| Crystal | Symmetry | Theory | Calculated widest DOS gap near the Fermi level E_F [eV] | Calculated energy of the lowest unoccupied state relative to the highest occupied state [eV] |
|---|---|---|---|---|
| LiCa₂NSe | P4/mmm | AK13 | 1.954 | 1.954 |